Calculated properties

- solid Ti2(C8H14NO2)2(OiPr)6 (C8H14NO2 has SMILES COCCN=C(C)C=C(C)[O-]), molecular crystal, space group P-1, 1 formula unit per primitive cell, hypothetical packing copied from the Zr analogue: rev-vdW-DF2 mean Ti-O bond length 1.969 Å, mean Ti-N bond length 2.235 Å, mean bridged Ti-Ti distance 3.380 Å, shortest intermolecular C-H contact 2.67 Å, shortest intermolecular H-H contact 2.23 Å, shortest intermolecular O-H contact 2.62 Å